First-principles data

We ran r²SCAN+rVV10 on a (11$\bar{2}$0)-oriented CdGa$_{4}$Sb$_{4}$Te surface (#160) and found that its surface energy γ is 0.60 J m⁻².
We ran DFT (r2SCAN) on the (10-12) surface of ScMoSi (P-62m) and found that its surface energy γ is 2.05 J m⁻².
When a (10$\bar{1}$1)-oriented TlLa$_{12}$Ag$_{3}$Ge$_{4}$S$_{28}$ surface (#143) is calculated with DFT (r2SCAN) (remark: may be polar), the surface energy γ is 0.61 J m⁻².
We ran r²SCAN+rVV10 on a (121) slab of YCoO$_{3}$ (yttrium cobaltite) (#62) (non-spin-polarized) and found that its surface energy γ is 2.01 J m⁻².